Calculated properties

hexagonal C2GaZr3 in #194 | r²SCAN | cell parameter a: 3.346 Å | cell length c: 19.48 Å